TASK gives an O vacancy with added N near the interface of amorphous Al2O3 on amorphous InGaZn4O7 (1.0 Å into the amorphous InGaZn4O7 from interface 1) (remark: one site in one model; a metastable level in HSE06; the glass itself may hold the carrier; a nearby site is lower; a lower state of another sort isn't counted; includes a wider rearrangement of the stack; an unsure charge correction; the same calculation in HSE06 missed its lab check) a transition level above valence band of amorphous InGaZn4O7 (+5/+4) of 0.60 eV. r2SCAN+rVV10//rev-vdW-DF2 predicts that the reaction Co(tmeda)Cl* → CoCl* + tmeda* on Co(0001) (tmeda: tetramethylethylenediamine) (remark: the same calculation in rev-vdW-DF2 missed its lab check; a pose with a barely broken bond is lower; no saddle, and the path may rise further) has an energy of the proposed path's top above the adsorbed reactant of 1.05 eV. HSE06 predicts that Ni at a substitutional site in diamond (C) (charge -1, spin 3/2, about Td symmetry, nucleus: Ni with 4 C at 1.77 Å, part of the defect and with the most spin) has a net spin on the atom (in its Voronoi cell) of 1.450 electrons, a net s spin on the atom (in its PAW sphere) of 0.001 electrons, a net p spin on the atom (in its PAW sphere) of 0.223 electrons and a net d spin on the atom (in its PAW sphere) of 1.117 electrons. PBEsol on r2SCAN+rVV10 geometries predicts that a free-standing (010) film of 6 cation layers cut from antipolar orthorhombic (Pbca) HfO2 (indexed on a 10.0 × 5.2 × 5.0 Å cell, with 2 × (O replaced by 2 F) on each face per 50 Å² cell) (remark: not checked against measurements; the bare film is only metastable) has an energy change from the bare film (per O replaced by 2 F, taking up HF and giving off H2O, negative if favorable) of -2.799 eV. r2SCAN+rVV10 gives polar orthorhombic (Pca21) Hf0.5Zr0.5O2 with Al on 6.25% of the cation sites and compensating vacancies on 1.56% of the O sites (clamped to the polar phase's (001) plane at +1% biaxial strain, in its own lowest orientation, one quasi-random Hf15Zr15Al2O63 cell) an effective coordination number of O of 3.2 and a mean bond length of O of 2.115 Å. r2SCAN molecular dynamics predicts that one impact of a neutral 25 eV He atom on rearranged form of bare β-Si3N4(0001) (incident along the normal, on a line that passes 1.78 Å from N 0.8 Å below the top and 0.46 Å from Si 1.9 Å below the top, slab at 0 K, depths below the host's highest atom, negative above it) (remark: the pseudopotentials make the closest collision's repulsion too low; one trajectory, not a mean) has a gain in potential energy (at 0.4 fs) of 0.03 eV, a gain in potential energy (at 2.2 fs) of 0.19 eV, a gain in potential energy (at 4.1 fs) of 0.91 eV, a gain in potential energy (at 6 fs) of 3.05 eV, a gain in potential energy (at 8.4 fs) of 15.00 eV and a gain in potential energy (at 8.9 fs) of 16.33 eV. rev-vdW-DF2 predicts that the reaction ScCp2Cl* → Sc(cyclo[CCHCHCHCH])CpCl* + H* on Al/Sc-terminated Al3Sc(111) precovered with 6.9 CH3 per nm² (2.03 nm² cell) (remark: this method missed its lab check on clean surfaces' barriers; the barrier may be far too high, as the path may not begin at the reactant's lowest pose; the surface itself rearranges; the layer rearranges into a higher form than its reference, and a lower one may exist; it binds differently on the clean surface) has an energy of the transition state less that on the clean surface, both relative to the gas of 1.87 eV. optB88-vdW//rev-vdW-DF2 gives Ir(CH2CHCH2)(CO)3* dissociation to Ir(CH2CHCH)(CO)3* + H* on CH2CHCH2/Ir(211) with 2.2 CH2CHCH2 species/nm² (1.82 nm² cell) (remark: the same calculation in rev-vdW-DF2 missed its lab check on clean surfaces' barriers; it may split as it lands) an activation barrier from the adsorbed reactant of 0.64 eV.